First-principles data

At the r²SCAN level, the (011) surface of MnP-type NiSi [Pnma] shows a NH<sub>3</sub> dissociation barrier starting from the gas-phase molecule at the r2SCAN level of 0.00 eV, an energy barrier for NH<sub>3</sub> dissociation from the molecularly adsorbed state (r²SCAN) of 0.77 eV, a transition-state (TS) energy for NH<sub>3</sub> splitting at the r2SCAN level of -0.15 eV, a r²SCAN adsorption energy E<sub>ads</sub> of molecularly adsorbed NH<sub>3</sub> of -0.92 eV and a dissociative chemisorption energy of NH<sub>3</sub> with fragments on neighbouring sites at the r²SCAN level of -1.69 eV. According to r²SCAN, the (102) surface of ThCuP2 [P4/nmm] (remark: on (102), with the saddle 0.57 eV below the gas) has a NH<sub>3</sub> dissociation barrier starting from the gas-phase molecule at the r2SCAN level of 0.00 eV. According to r²SCAN, the (121) face of Cu<sub>4</sub>Tm<sub>3</sub>Si<sub>4</sub> [Immm, no. 71] (remark: on (121), with the saddle 0.17 eV below the gas) has a NH<sub>3</sub> dissociation barrier starting from the gas-phase molecule at the r2SCAN level of 0.00 eV. At the r²SCAN level, the (101) face of CaGe [Pnma, no. 62] shows a NH<sub>3</sub> dissociation barrier starting from the gas-phase molecule at the r2SCAN level of 0.00 eV, an energy barrier for NH<sub>3</sub> dissociation from the molecularly adsorbed state (r²SCAN) of 0.58 eV, a transition-state (TS) energy for NH<sub>3</sub> splitting at the r2SCAN level of -0.27 eV, a r²SCAN adsorption energy E<sub>ads</sub> of molecularly adsorbed NH<sub>3</sub> of -0.84 eV and a dissociative chemisorption energy of NH<sub>3</sub> with fragments on neighbouring sites at the r²SCAN level of -1.58 eV. According to r²SCAN, the (121) face of Cu<sub>4</sub>Tm<sub>3</sub>Ge<sub>4</sub> [Immm, no. 71] (remark: on (121), with the saddle 0.10 eV below the gas) has a NH<sub>3</sub> dissociation barrier starting from the gas-phase molecule at the r2SCAN level of 0.00 eV. According to r²SCAN, the (103) face of Mg<sub>2</sub>BaSi<sub>2</sub> [I4/mmm, no. 139] (remark: on (103), nearest to Mg and Si) has a NH<sub>3</sub> dissociation barrier starting from the gas-phase molecule at the r2SCAN level of 0.03 eV, an energy barrier for NH<sub>3</sub> dissociation from the molecularly adsorbed state (r²SCAN) of 0.90 eV, a transition-state (TS) energy for NH<sub>3</sub> splitting at the r2SCAN level of 0.03 eV and a dissociative chemisorption energy of NH<sub>3</sub> with fragments on neighbouring sites at the r²SCAN level of -1.02 eV.